Cs₂RbInI₄ (space group No. 10) was studied in r²SCAN+rVV10 (remark: doubtful), where its m_h* (harmonic average over directions) equals 1.374 m_e.

PoTe₃Cl₄ (space group No. 8) was studied in optPBE-vdW (remark: doubtful), where its m_h* (harmonic average over directions) equals 1.635 m_e.

Mg₃ZnSTe₃ (space group No. 160) was studied in r2SCAN meta-GGA, where its lattice parameter a equals 8.771 Å, its cell length c equals 10.62 Å, its density ρ equals 3.895 g/cm^3 and its average nearest-neighbor distance ⟨d_NN⟩ equals 2.545 Å.

Within DFT (PBEsol), Ti₄BC₃ (space group No. 8) is found to have a formation energy of -0.63 eV/atom.

PbSiGe₆ (space group No. 82) was studied in HSE06 hybrid DFT (remark: doubtful), where its calculated E_g^dir equals 0.210 eV.

Within vdW-DF, MgTiCuIn (space group No. 99) is found to have a formation energy of -0.06 eV/atom.

Experiment gives unstrained PbS (rocksalt, Fm-3m) a smallest direct gap of 0.41 eV (300 K, direct). galena (PbS) (space group No. 225) (+3% uniaxial strain along [110]) was studied in DFT-LDA (remark: doubtful: the gap is so narrow that the bands may be crossed or inverted), where its calculated E_g^dir equals 0.233 eV.

Within LMBJ, Cd₂ZnSe₂Te (space group No. 119) is found to have an electron band mass of 0.16 m_e.

ordered Mg₀.₇₅Zn₀.₂₅Se (space group No. 166) was studied in DFT-LDA, where its average volume per atom equals 19.6 Å^3/atom.

LiHfPtAl (space group No. 216) was studied in r2SCAN meta-GGA, where its average volume per atom equals 15.5 Å^3/atom.

Within DFT (PBEsol), InGa₂Al₂N₅ (space group No. 119) is found to have a minimum optical phonon frequency ω_min at the Γ point (imaginary modes negative) of 103.6 cm-1, a direction-averaged optical dielectric constant of 5.920, a lattice thermal conductivity (κ_xx + κ_yy + κ_zz)/3 at 300 K of 67.43 W/(m·K), a κ_L (⊥ c, 300 K) of 84.16 W/(m·K), an isotopically pure lattice thermal conductivity κ_pure at 300 K, averaged over x, y and z of 71.22 W/(m·K) and a mean long-wavelength refractive index of 2.433.

Within DFT (PBEsol), AlB₄N₅ (space group No. 44) (at 12 GPa) is found to have an average volume per atom of 6.5 Å^3/atom.

Within r2SCAN meta-GGA, TiVGe (space group No. 25) is found to have a density ρ of 6.334 g/cm^3, an average nearest-neighbor distance ⟨d_NN⟩ of 2.552 Å, a lattice parameter a of 3.532 Å, a b lattice parameter of 3.603 Å, a cell length c of 7.064 Å and an avg. 1NN shell distance (V site) of 2.582 Å.

ordered V₂Te₀.₅Se₀.₅ (space group No. 74) was studied in BEEF-vdW, where its formation energy equals -0.28 eV/atom.

Within DFT (PBEsol), Ba₈SiGe₃O₁₆ (space group No. 6) is found to have a formation energy of -2.69 eV/atom.

Within PET-OMat-S (machine-learned potential), TaNb2Mn3 (space group P4/mmm) is found to have a VRH shear modulus G of 94.28 GPa, a Hill-averaged Young's modulus of 246.8 GPa, a C11 of 402.1 GPa, a C12 of 122.7 GPa, a C13 of 122.4 GPa and a C33 of 400.2 GPa.

Within DFT (PBEsol), Y₂CuO₂ (space group No. 139) is found to have a bulk elastic modulus of 82 GPa.

Within HSE06 hybrid DFT, Na₂ZnSnS₄ (space group No. 121) is found to have an electron band mass of 0.28 m_e.

AlBAsSb (space group Pmm2) (+1% biaxial strain in the (001) plane) was studied in r2SCAN meta-GGA, where its longest As bond length in the first coordination shell equals 2.438 Å and its strain component in the direction normal to (001) equals -0.665 %.

Within DFT (PBEsol), MgB2C2 (space group Pnnm) (at 20 GPa) is found to have a minimum optical phonon frequency ω_min at the Γ point (imaginary modes negative) of 186.1 cm-1, a lattice thermal conductivity (κ_xx + κ_yy + κ_zz)/3 at 300 K of 68.70 W/(m·K) and an isotopically pure lattice thermal conductivity κ_pure at 300 K, averaged over x, y and z of 78.31 W/(m·K).

Within r2SCAN meta-GGA, Hf3Sn (space group Pm-3n) (on the lattice of Nb3Sn) is found to have an average nearest-neighbor distance ⟨d_NN⟩ of 2.731 Å and a Hf-site bond length averaged over the 14 nearest neighbours of 3.083 Å.

Within DFT (PBEsol), hexagonal Ga2S3 (space group P61) (+2% biaxial strain in the (0001) plane, other dimensions held) is found to have an E(ε) − E(0) of 3.575 meV atom⁻¹ and an average in-plane normal stress (+ tensile, − compressive) of 1.254 GPa.

Within Stillinger-Weber (force field), Zn₃S₂Se (space group No. 160) is found to have an average volume per atom of 20.9 Å^3/atom.

MgZn₂O₃ (space group No. 119) (-1.5% biaxial strain in the (110) plane) was studied in DFT (PBEsol) (remark: without LO-TO splitting), where its highest optical phonon frequency at Γ equals 579 cm-1.